Calculated properties

crystal; space group; system; method; result
bixbyite indium oxide; -; Ga_In defect, charge +1, spin 1/2, on the In site with 6 O at a mean 2.18 Å, about C1 symmetry, nucleus: In with 6 O at 2.11 to 2.26 Å, 4.81 Å from the atom with the most spin; HSE06; "quadrupole coupling eQVzz/h of ¹¹⁵In -166 MHz; field-gradient asymmetry η 0.11; net spin on the atom (in its Voronoi cell) 0.000 electrons; net s spin on the atom (in its PAW sphere) -0.002 electrons; net d spin on the atom (in its PAW sphere) 0.002 electrons"
IGZO; P2/m; N_O–Li_Zn center, Ga and Zn ordered in rows, charge -1, spin 1/2, on the O site with 2 Ga and 2 Zn at a mean 2.03 Å, about Cs symmetry, nucleus: In with 6 O at 2.15 to 2.22 Å, 3.14 Å from the atom with the most spin; PBEsol on HSE06 geometries; "quadrupole coupling eQVzz/h of ¹¹⁵In 146 MHz; net spin on the atom (in its Voronoi cell) 0.000 electrons"